Calculated properties

[DFT (r2SCAN)] Ni2Er5Te2 [Cmcm]: CIELAB lightness L* = 70, a* = -3, color parameter b* = 4, C* = 5
[DFT (r2SCAN)] ordered AuGaSe1.5S0.5 [C2]: shear modulus of elasticity = 15.8 GPa, modulus of elasticity in tension = 40.6 GPa, Poisson's ratio σ = 0.29, theoretical density = 6.94 g/cm3, bulk modulus (K) = 31.1 GPa, universal elastic anisotropy index = 2.1
[DFT (r2SCAN)] HfRhSi2 [Cmcm]: average atomic basin volume of hafnium from Bader analysis = 14.1 Å3, average atomic basin volume of rhodium from Bader analysis = 20.6 Å3, average atomic basin volume of silicon from Bader analysis = 14.0 Å3
[r2SCAN+rVV10] Bi3YTe6 [P21/m]: mean Bader effective charge QB of Y = 1.84 e, mean Bader effective charge QB of Bi = 0.79 e, mean Bader effective charge QB of Te = -0.70 e
[r2SCAN+rVV10] Ba2Sb [I4/mmm]: D(EF) with spin-orbit interaction = 0.44 per eV per atom
[r2SCAN+rVV10] C11H17ClO2 [P-1]: ΔHf = -0.24 eV/atom
[DFT (r2SCAN)] Ga5Ag13 [Pm]: g(EF) = 0.23 per eV per atom
[DFT (r2SCAN)] Rb4MgPu3O12 [Im-3m]: electron effective mass = 3.40 m_0
[r2SCAN+U] CuHgNiF6 [P42nm]: hull distance = 53 meV/atom, theoretical density = 6.29 g/cm3, formation energy per atom including spin-orbit coupling = -1.879 eV/atom
[r2SCAN+rVV10] C18H12FNO3 [P-1]: hull distance = 281 meV/atom, atomisation energy per atom = 5.35 eV/atom, theoretical density = 1.62 g/cm3
[r2SCAN+rVV10] C10H10ClNO3 [P-1]: energy separation between the two highest valence bands = 0.01 eV
[DFT (r2SCAN)] Mg2Zn6Ga [P-3m1]: Drude plasma frequency = 5.83 eV, Fermi-surface rms average of vF = 9.82 ×10⁵ m/s, interconnect figure of merit ρλ = 15.1 ×10⁻¹⁶ Ω m², ωp,min = 5.43 eV, Drude plasma energy (maximum over directions) = 6.56 eV, product of resistivity and electron mean free path along the most favourable axis = 13.0 ×10⁻¹⁶ Ω m²
[DFT (r2SCAN)] AlGa6Ag12 [R-3]: Ag 4d PDOS per atom integrated over occupied states = 9.8, barycentre of the filled part of the Ag 4d band referenced to the Fermi energy = -5.31 eV, Ga 4s PDOS per atom integrated over occupied states = 1.4, barycentre of the filled part of the Ga 4s band referenced to the Fermi energy = -6.19 eV, Ga 4p PDOS per atom integrated over occupied states = 2.4, barycentre of the filled part of the Ga 4p band referenced to the Fermi energy = -3.80 eV
[DFT (r2SCAN)] ScCoC2 [P4/nmm]: mean Bader effective charge QB of Sc = 1.74 e, mean Bader effective charge QB of Co = 0.33 e, mean Bader effective charge QB of C = -1.04 e
[r2SCAN shifted to the HSE06 gap] LiMg(NH3)2(BH4)3 [P63/m]: n(0) = 1.55, ε_inf = 2.40, optical constant n at 589 nm = 1.57, long-wavelength birefringence = 0.021, birefringence at 589 nm = 0.022, Abbe number = 53
[r2SCAN+rVV10 shifted to the HSE06 gap] AsPoBr [P3m1]: calculated absorption threshold measured from the band-gap energy = 0.07 eV, absorption threshold for vertical transitions at α = 10 μm⁻¹ = 1.54 eV, direct optical absorption coefficient α at λ = 589 nm = 36 per μm, ideal PCE at 0.5 μm absorber thickness (direct transitions only) = 13.7 %
[DFT (r2SCAN)] YRh4ZnAl2 [P4/mmm]: Y 4d PDOS per atom integrated over occupied states = 2.2, barycentre of the filled part of the Y 4d band referenced to the Fermi energy = -3.25 eV, Rh 4d PDOS per atom integrated over occupied states = 8.5, barycentre of the filled part of the Rh 4d band referenced to the Fermi energy = -2.56 eV, Zn 3d PDOS per atom integrated over occupied states = 10, barycentre of the filled part of the Zn 3d band referenced to the Fermi energy = -7.10 eV
[r2SCAN+rVV10] La8Sb4AsTe3 [R-3m]: CIELAB lightness L* = 64, a* = -2, color parameter b* = 0.00, C* = 2
[DFT (r2SCAN)] ZnZr4Sb [P4/mcc]: unscreened Drude ħω_p = 3.02 eV, minimum principal-axis bare plasma energy ħω_p,min = 2.86 eV, lowest bulk plasmon energy = 16.24 eV, αs (opaque sample) = 43 %, visible transmittance T_vis at a film thickness of 10 nm = 24 %, hyperbolic bandwidth = 0.00 eV
[r2SCAN+rVV10] Rb2CsI3 [P-3m1]: ΔHf = -1.73 eV/atom
[hybrid DFT (HSE06)] TcSO6F [P21/c]: calculated lowest direct bandgap = 4.43 eV, calculated band-gap energy (incl. SOC) = 4.36 eV
[r2SCAN + spin-orbit coupling] HfCo2Ga5 [I4/mmm]: anisotropy constant K = -0.15 MJ/m³, magnetic anisotropy ΔE = -0.053 meV per magnetic atom, spin magnetization = 0.07 T
[DFT (r2SCAN)] EuB2H6 [C2/m]: calculated lowest direct bandgap = 0.83 eV
[DFT (r2SCAN)] Cu2NbHfSi4 [P4mm]: shear modulus of elasticity = 109 GPa, modulus of elasticity in tension = 266 GPa, Poisson's ratio σ = 0.22, theoretical density = 7.31 g/cm3, bulk modulus (K) = 157 GPa, universal elastic anisotropy index = 0.33
[DFT (r2SCAN)] dilithium peroxide (Li2O2) [P-62m]: m*_DOS (electrons) = 3.1 m_0, NC (300 K) = 1.4e+20 per cm³, gap to the next-higher conduction band = 0.07 eV, hole effective mass = 2.3 m_0, valence band DOS mass = 3.9 m_0, valence-band effective DOS at 300 K = 1.9e+20 per cm³
[DFT (r2SCAN)] ordered Ba0.5Ca0.5Au [P63/mmc]: g(EF) = 0.40 per eV per atom
[DFT (r2SCAN)] CrKCs2H6 [Fm-3m]: dNN(Cr–H) = 1.76 Å, dNN(K–H) = 2.70 Å, dNN(Cs–H) = 3.19 Å
[DFT (r2SCAN)] RuWP [Pnma]: average atomic basin volume of tungsten from Bader analysis = 13.8 Å3, average atomic basin volume of ruthenium from Bader analysis = 13.8 Å3, average atomic basin volume of phosphorus from Bader analysis = 12.7 Å3
[r2SCAN + spin-orbit coupling] Sn4C2O12P2 [P21/c]: valence-band spin splitting = 0.00 meV, VB spin-splitting coefficient α = 0.00 eV Å, spin splitting of the conduction band = 0.00 meV, k-linear conduction-band spin-splitting coefficient = 0.00 eV Å
[r2SCAN+rVV10] InZn2Sb2 [I4/mmm]: average imaginary part of the interband relative permittivity (800–2500 nm) = 21
[r2SCAN shifted to the HSE06 gap] TaYbBa2O6 [I4/m]: absorption threshold for vertical transitions at α = 1 μm⁻¹ = 5.03 eV, calculated absorption threshold measured from the band-gap energy = 0.10 eV, absorption threshold for vertical transitions at α = 10 μm⁻¹ = 5.10 eV, direct optical absorption coefficient α at λ = 589 nm = 0.00 per μm, ideal PCE at 0.5 μm absorber thickness (direct transitions only) = 0.0 %
[DFT (r2SCAN)] Ag4ScLa5 [P4/mmm]: imaginary part of the interband dielectric function at 3 eV = 8.0, imaginary part of the interband dielectric function at 5 eV = 4.7